DFT results

C2 Nb2 Zr1 (space group Immm), (010) surface plane
functional: r2SCAN
work function: 3.7 eV

Ag3 Ba1 Zn2 (space group P6/mmm), (10$\bar{1}$1) surface plane
functional: r2SCAN+rVV10
work function: 3.6 eV

O1 Zn2 Zr4 (space group Fd$\bar{3}$m), (100) surface plane
functional: r2SCAN
work function: 3.8 eV

L12 TiIr$_3$ (space group Pm$\bar{3}$m), (221) surface plane
functional: r2SCAN
work function: 4.7 eV